Q: What does DFT-LDA give for Ti2Se (P4/nmm) (remark: doubtful: it relaxed to a cell whose proportions differ from the given one's by over 8%)?
A: The DOS within ~0.2 eV of EF is 0.765 states/eV per atom.

Q: What does DFT (r2SCAN) give for NbCu₂Al₃ (P4/mmm)?
A: The DOS within ~0.2 eV of EF is 0.350 states/eV per atom, the unscreened plasma energy averaged over polarisation directions is 5.006 eV, the intraband plasma frequency ωp (E ∥ ab) is 5.144 eV, the c-axis Drude plasma frequency is 4.719 eV, the directionally averaged resistivity–mean free path product is 13.05 10⁻¹⁶ Ω m² and the basal-plane ρλ is 12.13 10⁻¹⁶ Ω m².

Task: estimate the HLE17 result for TiTaRuAl₅ (P4/mmm).
Answer: DOS within ~0.2 eV of EF 0.704 states/eV per atom

Q: What does hybrid DFT (HSE06) give for SrLaPd2Sb2 (P-3m1)?
A: The DOS within ~0.2 eV of EF is 0.248 states/eV per atom.

Q: What does WC give for MgAgSn₂ (P4/mmm)?
A: The DOS within ~0.2 eV of EF is 0.363 states/eV per atom and the avg. Fermi velocity vF is 10.25 10⁵ m/s.

Task: estimate the LDA (VWN) result for La₂GaSi₂ (P4/mbm) (lattice parameters set to Y₂GaSi₂ values).
Answer: DOS within ~0.2 eV of EF 0.465 states/eV per atom

Task: estimate the DFT (r2SCAN) result for PtGe₂ (Fm3̄m) (lattice parameters set to PtSn₂ values).
Answer: DOS within ~0.2 eV of EF 0.483 states/eV per atom, unscreened plasma energy averaged over polarisation directions 6.017 eV and directionally averaged resistivity–mean free path product 11.71 10⁻¹⁶ Ω m²

Q: What does revTPSS give for Co2Si3 (P-3m1)?
A: The DOS within ~0.2 eV of EF is 0.307 states/eV per atom.

Task: estimate the rev-vdW-DF2 result for Y₃AsS₂ (P3̄m1) (lattice parameters set to Sc₃AsS₂ values).
Answer: DOS within ~0.2 eV of EF 0.307 states/eV per atom

Task: estimate the hybrid DFT (HSE06) result for MoAl₇ (P2/m).
Answer: DOS within ~0.2 eV of EF 0.386 states/eV per atom

Task: estimate the hybrid DFT (HSE06) result for Y₂ZrAs₃ (I4/mmm).
Answer: DOS within ~0.2 eV of EF 0.245 states/eV per atom, Hill-averaged shear modulus GH 64.51 GPa, E_Hill 158.0 GPa, C11 175.3 GPa, C12 84.49 GPa and C13 27.12 GPa

Task: estimate the DFT-LDA result for NiSi₂P₃ (Imm2) (+1% [100] uniaxial strain).
Answer: DOS within ~0.2 eV of EF 0.243 states/eV per atom, strain energy 0.960 meV/atom and uniaxial tensile stress (negative in compression) 1.356 GPa

Q: What does hybrid DFT (HSE06) give for B₄N₃As (P3m1) (+1.2% (0001) biaxial strain)?
A: The DOS within ~0.2 eV of EF is 0.074 states/eV per atom.

Q: What does optB86b-vdW give for Ir₂CoGa (P4/mmm) (remark: not the ground state)?
A: The DOS within ~0.2 eV of EF is 1.353 states/eV per atom, the avg. Fermi velocity vF is 2.272 10⁵ m/s, the spin polarization P close to the Fermi level is -38.81 % and the maximum site-projected spin moment is 1.054 μB.

Task: estimate the TM result for Ni₅GeGa (P4/mmm).
Answer: DOS within ~0.2 eV of EF 0.905 states/eV per atom

Q: What does DFT (r2SCAN) give for Ta2TiN3 (Amm2)?
A: The DOS within ~0.2 eV of EF is 0.492 states/eV per atom, the unscreened plasma energy averaged over polarisation directions is 3.269 eV and the directionally averaged resistivity–mean free path product is 14.34 10⁻¹⁶ Ω m².

Q: What does hybrid DFT (HSE06) give for Rh₂ZnAl (Fm3̄m)?
A: The DOS within ~0.2 eV of EF is 0.217 states/eV per atom and the avg. Fermi velocity vF is 10.12 10⁵ m/s.

Q: What does HISS give for rocksalt InTe (-2% [111] uniaxial strain)?
A: The DOS within ~0.2 eV of EF is 0.434 states/eV per atom, the avg. Fermi velocity vF is 10.26 10⁵ m/s, the strain energy is 1.727 meV/atom and the uniaxial tensile stress (negative in compression) is -0.671 GPa.

Q: What does HSEsol give for Ta3Mo5 (C2)?
A: The DOS within ~0.2 eV of EF is 0.404 states/eV per atom.

Q: What does DFT (r2SCAN) give for Lu2Ga (I4/mmm)?
A: The DOS within ~0.2 eV of EF is 0.662 states/eV per atom, the avg. Fermi velocity vF is 3.801 10⁵ m/s, the unscreened plasma energy averaged over polarisation directions is 3.729 eV, the intraband plasma frequency ωp (E ∥ ab) is 4.251 eV, the c-axis Drude plasma frequency is 2.360 eV and the directionally averaged resistivity–mean free path product is 17.63 10⁻¹⁶ Ω m².

Q: What does r2SCAN+D3(BJ) give for HfZrTiSe₆ (P3m1) (lattice parameters set to HfZrTiS₆ values)?
A: The DOS within ~0.2 eV of EF is 0.138 states/eV per atom.

Q: What does DFT-LDA give for Nb₃AlC (Pm3̄m)?
A: The DOS within ~0.2 eV of EF is 1.270 states/eV per atom.

Q: What does hybrid DFT (HSE06) give for AgPt (P4/nmm) (lattice parameters set to RuPt values)?
A: The DOS within ~0.2 eV of EF is 0.345 states/eV per atom and the avg. Fermi velocity vF is 9.797 10⁵ m/s.

Task: estimate the DFT (r2SCAN) result for Nb₃N₂ (R3̄c).
Answer: DOS within ~0.2 eV of EF 0.489 states/eV per atom

Task: estimate the LAK result for CaHfSb (P4/nmm).
Answer: DOS within ~0.2 eV of EF 0.310 states/eV per atom

Q: What does DFT (PBEsol) give for HfTi₂Zn (P4/mmm)?
A: The DOS within ~0.2 eV of EF is 1.139 states/eV per atom, the avg. Fermi velocity vF is 2.477 10⁵ m/s, the Hill-averaged shear modulus GH is 48.61 GPa, the E_Hill is 127.8 GPa, the unscreened plasma energy averaged over polarisation directions is 4.087 eV and the intraband plasma frequency ωp (E ∥ ab) is 4.510 eV.

Q: What does WC give for K5InO2S (P4/mmm)?
A: The DOS within ~0.2 eV of EF is 0.284 states/eV per atom.

Q: What does DFT (r2SCAN) give for Ti₄TaRu₃Al₂ (P4mm)?
A: The DOS within ~0.2 eV of EF is 0.906 states/eV per atom.

Task: estimate the rVV10 result for LiAg3 (Pm-3m) (on the lattice of PtAg3) (remark: doubtful).
Answer: DOS within ~0.2 eV of EF 0.341 states/eV per atom and avg. Fermi velocity vF 9.585 10⁵ m/s

Task: estimate the DFT (PBEsol) result for Ge₅Si₂C (P3m1) (-1.5% [112̄0] uniaxial strain).
Answer: DOS within ~0.2 eV of EF 0.097 states/eV per atom, strain energy 1.813 meV/atom and uniaxial tensile stress (negative in compression) -2.001 GPa

Q: What does DFT (r2SCAN) give for Co₂PtNi (I4/mmm) (-2% (100) biaxial strain)?
A: The DOS within ~0.2 eV of EF is 0.758 states/eV per atom, the avg. Fermi velocity vF is 4.050 10⁵ m/s, the spin polarization P close to the Fermi level is -64.53 %, the maximum site-projected spin moment is 2.082 μB, the strain energy is 5.952 meV/atom and the mean biaxial stress (tension positive) is -3.364 GPa.

Q: What does SCAN give for TaW₂Mo₂C₅ (P3m1)?
A: The DOS within ~0.2 eV of EF is 0.264 states/eV per atom.